Computed values

According to r²SCAN, the Be_Hf defect in monoclinic hafnium oxide (space group P2₁/c, no. 14) (total magnetization (μB): 1 for q = -1, 0 for q = -2) (remark: it has rearranged away from the named sites; one charge is never the lowest (negative U); the host also self-traps holes; such energies were too low in their lab check) has a vertical photoionization energy (hole release from charge -1) of 1.51 eV.